DFT results

compound	case	functional	remark	I–Si bond length [angstrom]	I(adsorbate)-Hf(surface) bond distance [angstrom]	height along the surface normal, measured from the adsorbate-free slab's topmost heavy atom [angstrom]
hydroxylated monoclinic HfO2(-111), with 2.3 terminal OH and 2.3 bridging OH per nm²	I atom (bonded to Si, and to Hf of the surface) of intact adsorbed SiI4, coverage 0.76 per nm²	r²SCAN+rVV10	partly dissociated, with a bond stretched by over 18%; at best metastable, as a reacted form is lower	2.61	3.23	1.3